Calculated properties

| crystal | space group | method | computed VBM–CBM gap [eV] |
|---|---|---|---|
| Co<sub>3</sub>Ni | P6<sub>3</sub>/mmc | r²SCAN | 0.00 |
| Bi<sub>2</sub>Sn<sub>2</sub>Te<sub>5</sub> | P-3m1 | HSE06+D3 | 0.48 |
| magnesite (magnesium carbonate) | - | GW (G0W0 from r2SCAN) | 9.15 |
| Pt17MoO36 | P-3m1 | HSE06 | 1.76 |
| NiGa<sub>7</sub>Al<sub>24</sub>N<sub>32</sub> | Cm | r²SCAN | 1.51 |
| Sr2Rh3Zn | R-3m | r2SCAN+rVV10 | 0.00 |
| ZnSiSb<sub>2</sub> | I-42d | HSE06 | 1.18 |
| Ag<sub>2</sub>InBSe<sub>4</sub> | I-4 | HSE06 | 1.56 |